Simulation summary

HSE06 gives an aluminum–carbon defect pair (Al$_\text{Ga}$–C$_\text{O}$) in monoclinic Ga$_2$O$_3$ a (-1/0) level relative to the valence band maximum of 3.76 eV, a (-1/0) level's depth below the conduction band minimum of 0.42 eV, a (-2/-1) level relative to the valence band maximum of 3.92 eV and a (-2/-1) level's depth below the conduction band minimum of 0.26 eV.
r2SCAN with HSE06 band edges predicts that Y vacancy in Rb2TbYO4 (P-3m1) has an unpaired-electron count n$_{unp}$ at a net charge of -2 of 1 and an unpaired-electron count n$_{unp}$ at a net charge of -3 of 0.00.
HSE06 predicts that N on O's site next to Zn on Cu's site in Cu2O (Pn-3m) has a M$_{tot}$ (q = 0) of 0 μ_B.
r2SCAN gives orthorhombic Y$_2$CoB$_{10}$(010) surface (#55) (B-terminated, with B and B beneath) a workfunction of 5.21 eV.
r2SCAN with HSE06 band edges predicts that a missing phosphorus atom (v$_\text{P}$) in cubic ordered Ga$_{0.25}$Al$_{0.75}$P (#215) (in the growth that favours it most) (remark: further charges may be stable) has a defect formation energy of the +3 charge state for E$_F$ at the valence band edge of 1.13 eV, a defect formation energy of the +2 charge state for E$_F$ at the valence band edge of 1.55 eV, a defect formation energy of the +1 charge state for E$_F$ at the valence band edge of 1.93 eV, a defect formation energy of the 0 charge state for E$_F$ at the valence band edge of 3.48 eV, a defect formation energy of the -1 charge state for E$_F$ at the valence band edge of 5.10 eV and a defect formation energy of the -2 charge state for E$_F$ at the valence band edge of 7.66 eV.
r2SCAN+rVV10 with HSE06 band edges gives interstitial H in AgScP2S6 (P-31c) (in the growth that favours it most) a defect formation enthalpy with the Fermi energy at midgap of 1.55 eV.
r2SCAN with HSE06 band edges gives substitutional fluorine on the oxygen site (F$_\text{O}$) in orthorhombic BaZn$_2$O$_3$ (#71) (site 2c at 0.5 0.5 0) a (0/+1) level's depth below the conduction band minimum of 0.01 eV.
HSE06 predicts that the (001) surface of Ba2MgAl2As4 (C2/m) (ending in Ba over As, from the bulk band edges) (remark: The ionisation energy lies outside the usual range, so it may be wrong) has an E$_{vac}$ − E$_{VBM}$ of 1.56 eV.
HSE06 gives monoclinic Cu$_2$CdSiSe$_2$S$_2$(201) surface (#5) (S-terminated, with Si beneath, from the bulk band edges) an E$_{vac}$ − E$_{CBM}$ of 4.07 eV.
r2SCAN gives tetragonal CrFe$_2$Rh (#139) a formation energy per atom of -0.05 eV per atom.
r2SCAN gives cubic V$_3$Al(110) surface (#223) (terminated by a half-occupied layer of V, with V beneath and, on the other side, terminated by a half-occupied layer of V, with 2 Al beneath) a mean specific surface energy of 2.48 J m⁻² and a directionally averaged mean tensile surface stress f of 1.3 N/m.
r2SCAN with HSE06 band edges gives a native lanthanum interstitial (La$_\text{i}$) in cubic BaLa$_2$O$_4$ (#227) (remark: further charges may be stable) a (+2/+3) level relative to the valence band maximum of 4.04 eV and a (+2/+3) level's depth below the conduction band minimum of 0.80 eV.
r2SCAN gives monoclinic InF$_2$(100) surface (#15) (terminated by a half-occupied layer of In, with F beneath) a directionally averaged tensile surface stress of 0.1 N/m.
r2SCAN predicts that the (001) surface of GdFe2Si2 (I4/mmm) (ending in Gd over Si) has a workfunction of 2.53 eV.
r2SCAN with HSE06 band edges gives substitutional hafnium on the yttrium site (Hf$_\text{Y}$) in rock-salt YN (#225) (remark: further charges may be stable; Its formation energy is below zero at every Fermi level, so either the crystal takes up this defect in bulk, or a competing phase that would limit it isn't listed) a (0/+1) level relative to the valence band maximum of 1.10 eV and a (0/+1) level's depth below the conduction band minimum of 0.00 eV.
r2SCAN with HSE06 band edges gives antisite copper on the magnesium sublattice (Cu$_\text{Mg}$) in orthorhombic MgCuP (#62) (in the growth that favours it most) a defect formation energy of the 0 charge state for E$_F$ at the valence band edge of 0.79 eV and a defect formation energy of the -1 charge state for E$_F$ at the valence band edge of 0.80 eV.
r2SCAN with HSE06 band edges predicts that a missing selenium atom (v$_\text{Se}$) in monoclinic YSeF (#11) (site 2e at 0.16 0.25 0.99) (remark: further charges may be stable) has a full width at half maximum of the emission band at 300 K for hole capture at charge +1 of 0.49 eV.
r2SCAN with HSE06 band edges gives a missing nitrogen atom (v$_\text{N}$) in monoclinic La$_3$ONS$_2$ (#12) (in the growth that favours it most) (remark: further charges may be stable) a defect formation enthalpy with the Fermi energy at midgap of -0.50 eV.
r2SCAN with HSE06 band edges predicts that interstitial hydrogen (H$_\text{i}$) in orthorhombic CaIn$_2$S$_4$ (#66) (in the growth that favours it most) (remark: further charges may be stable) has a defect formation enthalpy with the Fermi energy at midgap of 1.32 eV.
r2SCAN with HSE06 band edges gives substitutional aluminum on the silicon site (Al$_\text{Si}$) in monoclinic Cu$_2$MgSiTeSe$_3$ (#8) (in the growth that favours it most) a defect formation energy of the 0 charge state for E$_F$ at the valence band edge of 0.91 eV and a defect formation energy of the -1 charge state for E$_F$ at the valence band edge of 0.99 eV.
r2SCAN gives tetragonal K$_3$Zn$_2$F$_7$(101) surface (#139) (terminated by a half-occupied layer of K, with F, K and F beneath, from the bulk band edges) an E$_{vac}$ − E$_{CBM}$ of 0.90 eV.
r2SCAN predicts that orthorhombic HfP$_2$(001) surface (#62) (P-terminated, with Hf beneath) has a workfunction of 4.01 eV.
r2SCAN+rVV10 gives a neutral missing indium atom (v$_\text{In}$) in monoclinic In(TeO$_3$)F (#14) (In-rich) a formation energy of the unrelaxed defect of 10.86 eV and a Δμ$_{tot}$ of 1 μ_B.
r2SCAN with HSE06 band edges gives substitutional arsenic on the oxygen site (As$_\text{O}$) in B-Ta$_2$O$_5$ (#15) (site 8f at 0.11 0.45 0.97, in the growth that favours it most) (remark: further charges may be stable) a defect formation energy of the +3 charge state for E$_F$ at the valence band edge of -6.31 eV, a defect formation energy of the +2 charge state for E$_F$ at the valence band edge of -2.37 eV, a defect formation energy of the 0 charge state for E$_F$ at the valence band edge of 4.52 eV and a defect formation energy of the -1 charge state for E$_F$ at the valence band edge of 8.02 eV.